[PBEsol on HSE06 geometries] wurtzite aluminum nitride, B substitutional on Al neighboring an Al monovacancy (B_Al–V_Al), charge -2, spin 1/2, about C1 symmetry, nucleus: N with 1 B at 1.59 Å and 2 Al at 1.94 to 1.95 Å, with the most spin: isotropic hyperfine parameter A_iso of ¹⁴N = 19.3 MHz, dipolar hyperfine coupling T of ¹⁴N (A∥ = A_iso + 2T) = 30.4 MHz, C_Q(¹⁴N) = 3.33 MHz, Voronoi spin population of the atom = 0.655 electrons